When Si2H6 adsorbed on Si(111), with one H on each top Si atom (coverage 0.87 per nm², intact) is calculated with HSE06-D3//r2SCAN+rVV10 (remark: not checked against measurements), the binding energy to the surface (negative if bound) is -0.33 eV. When cubic Ni$_{2}$LiSi in Fm$\bar{3}$m is calculated with r2SCAN + Boltzmann transport (remark: this method missed its lab check), the phonon-limited electron mean free path at 295 K, calculated as ρλ divided by the phonon-limited resistivity is 10.1 nm and the current-weighted electron mean free path at 295 K is 14.1 nm. We ran LC-ωPBE-D3(BJ)/SMD//B3LYP-D4 on the wet-etch step in which aqueous OH⁻ cleaves the Ge-H bond of the Ge cluster model Ge(GeH$_{3}$)$_{2}$(OH)-H (3 additional explicit waters, etchant concentration 1 mol/L, associative mechanism, alternative to the lowest-energy path located) (remark: this method missed its lab check; ωB97M-V's barriers for Ge and SiGe are far above those from measured etch rates) and found that its Δ‡G at 25 °C (greatest increase from the reactants or any preceding local minimum) is 113.5 kJ mol⁻¹. We ran rev-vdW-DF2 on HCl* → Cl* + H* on Al-terminated γ-TiAl(110) (remark: not checked against measurements) and found that its reaction energy with each species adsorbed separately is -1.65 eV. We ran harmonic transition-state theory on rev-vdW-DF2 on W(110): H$_{2}$O$_{2}$* → 2 OH* (remark: this method missed its lab check on barriers; no saddle, as the path falls straight to the products; a reactant or product has no intact minimum) and found that its base-10 logarithm of the per-site reverse rate constant in s⁻¹ at 300 °C and unit coverages is -18.0. We ran r2SCAN+rVV10 on SiH3(NEt2) adsorbed on bare Rh(111) (coverage 1.01 per nm², reacted: split into SiC4H10N (on Rh) and 3 × H (on Rh), 3 Si-H bonds opened) and found that its shortest Si-Rh bond length between adsorbate and surface is 2.27 Å and its shortest H-Rh bond length between adsorbate and surface is 1.78 Å. When the reaction Ru(PhEt)(Et-chd·H)* + H2 → Ru(Et-chd·H)(H2)* + PhEt on SiO$_{2}$ (amorphous, 4.1 OH/nm²) with the adsorbate from O-H* + Ru(PhEt)(Et-chd) → O-Ru(PhEt)(Et-chd·H)* (A = 1.45 nm², P = 10 Pa) is calculated with transition-state theory on optB88-vdW//r2SCAN+rVV10 (remark: not checked against measurements; a lower path may exist; from a constrained structure, not a true saddle; one patch of a glass that a learned potential made; the precursor's own reaction is doubtful; the slab has a lower form; with estimated vibrations), the log10 of the site-normalised net rate (s⁻¹) at 150 °C, parallel reactions not considered is -21.0, the log10 of the site-normalised net rate (s⁻¹) at 250 °C, parallel reactions not considered is -16.3, the log10 of the site-normalised net rate (s⁻¹) at 350 °C, parallel reactions not considered is -13.1 and the log10 of the site-normalised net rate (s⁻¹) at 450 °C, parallel reactions not considered is -10.8. When the mean line of the regular O atoms 3 to 5.5 Å from the metal in the amorphous Al2O3 in a stack of amorphous Al2O3 between TaN(001) electrodes with 4.8 more O per nm² is calculated with LAK ΔSCF on r2SCAN geometries (remark: one small model of the interface; the stack has a lower, rebuilt form; the oxide's binding energies are probably too high), the O 1s BE (vs. E$_{F}$, calibrated to one measured line) is 532.11 eV. When the reaction C2H5* → C2H5(g) (desorption of a radical) at a surface Ga atom at the trench's edge on otherwise clean GaAs(001)-β2(2×4) (a neighbouring As bears nothing, 2.55 nm² cell) is calculated with r2SCAN+rVV10, the length of the Ga-C bond before it breaks is 1.97 Å. We ran B3LYP-D4/C-PCM with no outer waters on [Ru(C$_{10}$H$_{8}$N$_{2}$)(H$_{2}$O)$_{4}$]3+ (solvent: water) (octahedral, doublet, ligand bound by 2 ring N; ligand, in any protonation state: 2,2′-bipyridine) and found that its shortest bond length from Ru to the ligand's ring N is 2.016 Å, its longest bond length from Ru to the ligand's ring N is 2.028 Å, its minimum Ru–O(H2O) bond distance is 2.027 Å and its longest Ru–water bond distance is 2.143 Å. We ran HSE06 on interstitial Cu in cubic Y2O3 in Ia-3 (remark: a lower state may be missing; the guest may have taken a host atom's site; the carriers may be the host's own; a charge may not be stable; a further charge may be stable; this method missed its lab check) and found that its lowest stable charge state q is -1 e. When C on S's site in 3R-MoS2 in R3m (on the 3a site with 3 Mo neighbours at a mean 2.40 Å) is calculated with r2SCAN+rVV10, the QTAIM charge of the C atom with the defect in the 0 charge state is -0.90 e and the QTAIM charge of the C atom with the defect in the -1 charge state is -0.96 e. We ran ωB97M-V//r2SCAN+rVV10 on the reaction N-Hf(NH2)(NMe2)2* + NH3 → N-Hf(NH2)2(NMe2)* + HNMe2 (co-reactant's ligand exchange; following N-H* + Hf(NMe2)4 → N-Hf(NMe2)3* + HNMe2 and then N-Hf(NMe2)3* + NH3 → N-Hf(NH2)(NMe2)2* + HNMe2; the grafted Hf is bonded to one NH and one NH2 of the surface) on β-Si$_{3}$N$_{4}$(0001) with mixed NH$_{2}$ (6.0 per nm²) and NH (6.0 per nm²) termination (surface cell area 1.50 nm²) (remark: r2SCAN+rVV10 missed its lab check on barriers) and found that its barrier height referenced to the adsorbed state is 0.92 eV, its transition state energy with respect to the isolated reactants is 0.36 eV, its reverse barrier from the adsorbed products is 0.53 eV and its maximum uphill energy along the full pathway through desorption, from any state to any later one is 0.93 eV. We ran ωB97M-V//r2SCAN+rVV10 on the reaction Hf* + F* + SiCl4(g) → HfCl* + SiFCl3(g) at a top Hf atom (originally bonded to 5 F and 1 O) on a-HfO$_{2}$ with 6.7 F/nm² (surface unit cell of 1.19 nm²) (remark: not checked against measurements; one patch of a glass that a learned potential made; the surface is metastable, as it has a lower form) and found that its ligand uptake energy (negative = exothermic) is -0.39 eV. When cyclo[CCCCHCH]_ad → CCHCHCC_ad on the (10$\bar{1}$5) surface of Ru is calculated with harmonic transition-state theory on rev-vdW-DF2 (remark: this method missed its lab check on barriers), the log10 of the forward rate coefficient in s⁻¹ at 200 °C is 11.5, the log10 of the forward rate coefficient in s⁻¹ at 300 °C is 11.8, the log10 of the forward rate coefficient in s⁻¹ at 400 °C is 12.0 and the log10 of the reverse rate constant in s⁻¹ at 300 °C is 1.3. When NH$_{3}$ binding to [Au(NH$_{3}$)$_{2}$(H$_{2}$O)$_{2}$]³⁺ in water (giving [Au(NH$_{3}$)$_{3}$(H$_{2}$O)]³⁺ + H$_{2}$O) is calculated with DLPNO-CCSD(T)/CBS//B3LYP-D4 plus ωB97M-V/SMD solvation with no outer waters (remark: the same calculation in ωB97M-V/SMD missed its lab check; the method's mean absolute error on like measurements is 9.5 log units), the decadic logarithm of the complexation constant at 25 °C is 17.8. When the reaction of adsorbed N,N'-dimethylacetamidinate with adsorbed NH$_{3}$ to give adsorbed N,N'-dimethylacetamidine and adsorbed NH$_{2}$ on Cu(111) (HMe-amd: N,N'-dimethylacetamidine, Me-amd: N,N'-dimethylacetamidinate) is calculated with r2SCAN+rVV10//rev-vdW-DF2 (remark: the same calculation in rev-vdW-DF2 missed its lab check), the activation energy E$_{a}$ (reference: reactants adsorbed separately) is 0.76 eV. When Ge_Si at a single Shockley stacking fault (1SSF) of type (3,1) on (0001) in hexagonal silicon carbide (SiC) in P6$_{3}$mc (4H polytype, Zhdanov stacking sequence running towards the silicon face, in the 0 charge state) is calculated with HSE06 on r2SCAN geometries (VASP) (remark: not checked against measurements), the segregation energy at the site closest to the fault plane (relative to the bulk hexagonal site, negative if bound) is 0.019 eV and the ΔE$_{seg}$ = E(lowest-energy site near fault) − E(bulk hexagonal site) is 0.001 eV. We ran a collision-limit estimate on PBE0-D3(BJ) on the gas-phase reaction Fe(CO)4(PF3) → Fe(CO)3(PF3) + CO (remark: not checked against measurements) and found that its log10(k∞,max/s⁻¹) at 200 °C is 1.4, its log10(k∞,max/s⁻¹) at 300 °C is 4.4 and its log10(k∞,max/s⁻¹) at 400 °C is 6.6. We ran PBEsol + Landauer transport on the Σ3 (11-1)/(-1-15)[1-10] asymmetric tilt grain boundary in rock-salt ZrN (remark: the same calculation in r2SCAN missed its lab check on pure metals' clean boundaries; a lower structure may exist) and found that its RA is 1.85 fΩ m², its 1 − T̄ for electrons incident from the (11$\bar{1}$) grain (T̄ = mean transmission probability) is 68.7 %, its 1 − T̄ for electrons incident from the ($\bar{1}$$\bar{1}$5) grain (T̄ = mean transmission probability) is 66.2 % and its Landauer–Büttiker conductance per unit area is 0.3655 ×10¹⁵ S/m². We ran LC-ωPBE-D3(BJ)/SMD//B3LYP-D4 with no outer waters on the aqueous conversion of [AlF4(H2O)2]⁻ (octahedral, singlet) to [AlF4]⁻ (tetrahedral, singlet) (equation balanced using liquid H2O) (remark: not checked against measurements) and found that its ΔG° at 25 °C is -40.7 kJ mol⁻¹. When bis(tert-butylimido)bis(dimethylamido)molybdenum adsorbed on a full inhibitor layer of butanal (bound by butanal → C4H7O* + ½ H2; 5.6 per nm²) on TiN (100), bare (1.78 nm² surface unit cell) is calculated with transition-state theory on optB88-vdW//r2SCAN+rVV10 (remark: not checked against measurements; its electronic state is in doubt; with estimated vibrations), the base-10 logarithm of the rate constant for desorption of the intact molecule in s⁻¹ at 150 °C is 9.1, the base-10 logarithm of the rate constant for desorption of the intact molecule in s⁻¹ at 250 °C is 11.1 and the base-10 logarithm of the rate constant for desorption of the intact molecule in s⁻¹ at 350 °C is 12.5. When hexagonal titanium (Ti) in P6$_{3}$/mmc (under uniaxial tension along [10$\bar{1}$0], all other stress components relaxed) is calculated with RPBE (remark: not checked against measurements; in r2SCAN the structure is unstable, or nearly so, even before it's strained; sensitive to the electronic smearing; earlier instabilities weren't tested), the engineering strain corresponding to the ideal tensile strength is 20 %. When the SO + H channel of gas-phase S(O)H dissociation is calculated with r2SCAN-D4//ωB97X-D3(BJ) (remark: not checked against measurements), the bond dissociation energy (BDE) at 0 K is 2.41 eV. When wurtzite GaN co-doped with Ca (16.7% of cation sites) and Ti (16.7% of cation sites) ((0001) film, -2% epitaxial strain, one Ga$_{32}$Ca$_{8}$Ti$_{8}$N$_{48}$ SQS supercell) is calculated with r2SCAN+rVV10, the effective coordination number around N is 3.6 and the mean bond length at N sites is 1.948 Å. We ran r2SCAN+rVV10 on the reaction Si-CH3 + H2O → Si-OH + CH4 of one molecule with one Si-CH3 bond in amorphous carbon-doped silicon oxide (SiCOH) with a methyl/Si molar ratio of two thirds (represented by Si$_{27}$C$_{18}$O$_{45}$H$_{54}$) (scission of one 1.84 Å bond chosen for its low-energy product, with 3 O and 1 C around the attacked silicon and 3 H and 1 Si around the leaving carbon, whose other bonds lie 107°, 112° and 113° from it) (remark: barely checked against measurements; the glass is a bond-switching model; probably about 0.2 eV too low, to judge by coupled cluster on molecules) and found that its TS energy (relative to the isolated molecule and bare glass) is 1.89 eV and its activation energy relative to the molecule's lowest-energy state next to the bond is 2.13 eV. We ran RPBE//rev-vdW-DF2 on MoH2Cp2 adsorbed on Mo(110) precovered with 11.4 O per nm² (1.75 nm² surface supercell) (remark: the same calculation in rev-vdW-DF2 missed its lab check on clean surfaces; an adsorbed state may be short-lived; it may split as it lands; the layer has a lower arrangement that the search missed; it binds differently on the clean surface) and found that its E$_{ads}$ − E$_{ads}$(clean surface), positive if weaker is 1.48 eV. When the Rh(CO)$_{2}$ + I channel of gas-phase RhI(CO)$_{2}$ dissociation is calculated with B2GP-PLYP-D3(BJ)//ωB97X-D3(BJ) (remark: not checked against measurements), the bond dissociation energy (BDE) at 0 K is 2.68 eV. When a Si atom (bonded to C and 3 Cl, and to Si of the surface) of intact adsorbed SiMeCl3 on bare NiSi(010), in the setting Pnma, whose b is the shortest axis (coverage 0.89 per nm²) is calculated with r2SCAN ΔSCF on r2SCAN+rVV10 geometries (remark: its lab check passed, but had no case like this; the thin slab distorts; the surface is metastable, as it has a lower form; at best metastable, as a reacted form is lower), the Si 2p3/2 BE (vs. E$_{F}$, one-point calibration to experiment) is 101.39 eV, the Si 2p3/2 core-level shift with respect to the substrate line is 1.82 eV, the initial-state contribution to the Si 2p3/2 core-level shift relative to the substrate peak is 1.25 eV and the screening component of the substrate-referenced silicon 2p3/2 binding-energy shift is 0.57 eV. We ran r2SCAN+rVV10 on one Ar atom in amorphous SiBCN with 8% H (modelled as Si28B24N54C8H10) (at one cell's lowest site, centred 3.02 Å from the nearest atom of the undisturbed glass, closest contact Ar to H 3.02 Å, at rest) (remark: the glass is a bond-switching model) and found that its highest harmonic eigenfrequency of the guest with the glass immobilised is 40 cm-1 and its 2nd highest harmonic vibrational wavenumber of the guest in the rigid glass is 30 cm-1. When an As$_{\mathrm{Al}}$ center in aluminum arsenide (AlAs) (charge +2, atom: Al with 4 As at 2.44 to 2.52 Å, 4.1 Å from the defect) is calculated with r2SCAN ΔSCF (remark: such values missed their lab check, which had only other elements), the Al 2p XPS chemical shift relative to the defect-free host is 0.64 eV, the initial-state contribution to the Al 2p core-level shift relative to the perfect crystal is 0.66 eV and the final-state term of the Al 2p CLS (referenced to the defect-free bulk) is -0.02 eV. When NH3 adsorbed on chlorinated α-Al2O3(0001), with 5.1 terminal Cl and 5.1 bridging OH per nm² (coverage 0.73 per nm², intact) is calculated with ωB97M-V//r2SCAN+rVV10 (remark: not checked against measurements; at best metastable, as a reacted form is lower in r2SCAN+rVV10), the binding energy to the surface (negative if bound) is -0.98 eV.